Task: estimate the r²SCAN result for Sr8Pd2Au (C2/m).
Answer: average Bader volume of Sr 34.5 Å^3, average Bader volume of Pd 59.5 Å^3 and average Bader volume of Au 64.2 Å^3

Task: estimate the r²SCAN+U+rVV10 result for CrBrCl2 (C2/m).
Answer: average Bader volume of Cr 9.4 Å^3, average Bader volume of Br 31.9 Å^3 and average Bader volume of Cl 26.8 Å^3

Task: estimate the r²SCAN result for Sc6FeSb2 (P-62m).
Answer: electronic DOS at the Fermi energy 0.65 per eV per atom

Task: estimate the r²SCAN result for RhPd6Ag (P4/mmm).
Answer: absorptive part of the interband relative permittivity at 0.5 eV 105, absorptive part of the interband relative permittivity at 0.75 eV 84, absorptive part of the interband relative permittivity at 1 eV 65, absorptive part of the interband relative permittivity at 1.25 eV 41, absorptive part of the interband relative permittivity at 1.5 eV 31 and absorptive part of the interband relative permittivity at 2 eV 20

Q: What does r²SCAN+U give for Rb2UBrCl6 (P1)?
A: The band center ε_4p − E_VBM of occupied Br states is -0.18 eV, the Cl 3p orbital occupancy per atom is 5.3 and the band center ε_3p − E_VBM of occupied Cl states is -3.09 eV.

Q: What does r²SCAN give for V10Ga6N (P-31m)?
A: The atomic volume is 13.2 Å³ per atom.

Task: estimate the HSE result for lautarite Ca(IO3)2 (P21/c).
Answer: calculated direct band gap 5.13 eV, calculated band gap including spin-orbit coupling 5.02 eV and calculated min. direct gap (incl. SOC) 5.07 eV

Q: What does r²SCAN+U give for Sr3CoRuO6 (C2/c)?
A: The band gap pressure coefficient is -14.4 meV/GPa, the calculated volumetric deformation potential of the energy gap is 1.63 eV, the calculated direct-gap volume deformation potential a_V is 1.81 eV, the log-log slope of magnetic moment versus volume is 0.03 and the bulk modulus is 113 GPa.